Calculated properties

crystal & symmetry & system & method & remark & result \\
\hline
the aqueous cleavage of the Zr-O bond of ZrF3-OSi(OH)3 (a cluster model of a silicate of Zr) by HF with H3O⁺ & - & 3 further explicit waters, etchant at 1 mol/L, its parts already together, a path on which the metal first binds the new group & PBE0-D3(BJ)/SMD//B3LYP-D4 & this method missed its lab check; includes the metal's uptake of water; the metal may hold too few waters; forms with a further bridge, which can be much lower, were left out & reactant-complex free energy at 25 °C, referenced to the free reactants -39.5 kJ mol⁻¹; Gibbs free energy of the first transition state (Zr-F bond formation) relative to the separated reactants at 25 °C -2.1 kJ mol⁻¹; ΔG of the first intermediate (bond unbroken, new non-aqua ligand on the metal) vs. separated reactants at 25 °C -2.0 kJ mol⁻¹; second-intermediate free energy referenced to the free reactants (bond not yet broken, entering group other than water bonded to the metal, 25 °C) -54.0 kJ mol⁻¹; relative Gibbs energy of the third transition state (hydrogen transfer, 25 °C, separated reactants = 0) -46.8 kJ mol⁻¹; third-intermediate free energy relative to infinitely separated reactants (non-water ligand added to the metal, bond still intact, T = 25 °C) -50.6 kJ mol⁻¹ \\
reaction Mo(C6H6)2* + O* → Mo(cyclo[CCHCHCHCHCH])(C6H6)* + OH* on Mo(321) & - & - & rev-vdW-DF2 & this method puts whole depositions too far uphill; an adsorbate's ring lies on the surface, and has nearly left its metal & reaction energy E_rxn, non-interacting separate adsorbates 0.07 eV \\
reaction Ru(CO)* → Ru* + CO* on Al-terminated RuAl(100) precovered with 16.7 O per nm² & - & periodic surface cell of 1.07 square nanometres & r2SCAN+rVV10//rev-vdW-DF2 & the same calculation in rev-vdW-DF2 missed its lab check on clean surfaces' barriers; the surface itself rearranges; the layer rearranges into a lower form than its reference; the layer has a lower arrangement that the search missed; may include the slab's own magnetism; counts from the reactant's rearranged layer; the top may be too high, as its layer is in a higher form than the reactant's; only an estimate, as no saddle converged & activation barrier relative to the adsorbed reactant 1.34 eV \\
F diffusion along the (11-21)[1-100] symmetric tilt grain boundary in hcp Ru & - & - & GGA-PBEsol & the same calculation in r2SCAN missed its lab check & relative energy of substitutional F, referenced to the most stable F state there 0.00 eV; energy of the F–vacancy pair on the Ru lattice sites above the F ground-state configuration there 1.13 eV; energy of interstitial F above the most favourable F configuration there 1.44 eV \\
SiO₂(101) (α-cristobalite, 4.9 single silanols/nm²) & - & band of the antisymmetric Mo-Cl stretch of Cl bonded to Mo (the higher in wavenumber of 2 such; one mode per cell) at the reacting site before the step O-MoCl4* + AlMe3 → O-MoMeCl3* + AlMe2Cl (earlier: MoCl5 binds at O-H and loses Cl as HCl), slab model with a cell area of 1.6 nm² & GGA-PBEsol & not checked against measurements & infrared intensity per cell for polarization perpendicular to the surface 0.2 km/mol \\
substrate-free HfO₂ film with a thickness of 6 cation layers, cut parallel to the (100) plane of the polar Pca21 crystal & - & polar axis c, 1×2 cell, bare, 1 Ta for Hf and 1 N for O per 51 Å² cell, dopants in the outermost cation layer & r2SCAN+rVV10 & not checked against measurements & ΔE_sol for host + monoclinic TaON → doped host + monoclinic HfO₂ -0.180 eV per Ta; change in vacuum-level discontinuity on dopant incorporation (surface near the dopants minus remote surface) -0.26 eV \\
TiSi & Pnma & Pd on Ti's site & r²SCAN & not checked against measurements & dissolution energy of Pd with elemental bulk Pd and Ti as reference states 2.00 eV \\
hexagonal TaN (tantalum nitride) & #189 & interstitial hydrogen (Hᵢ) diffusion, slowest diffusion direction, in the (001) plane, tunneling neglected & r2SCAN+rVV10 + harmonic transition-state theory on rescaled r2SCAN geometries and vibrations & not checked against measurements & log10 of the diffusion coefficient in m²/s at 100 °C -48.4; log10 of the diffusion coefficient in m²/s at 400 °C -29.2; log10 of the diffusion coefficient in m²/s at 800 °C -20.3; log10 of the diffusion pre-exponential factor D0 (m²/s) at 400 °C -5.3 \\